Simulation summary

chd adsorbed on Ru(0001) precovered with 1.9 C6H6 per nm², 1.59 nm² cell, chd: 1,3-cyclohexadiene by r2SCAN+rVV10//rev-vdW-DF2 (remark: the same calculation in rev-vdW-DF2 missed its lab check on clean surfaces; the clean surface's cell may differ in width) → E_ads − E_ads(clean surface), positive if weaker 0.85 eV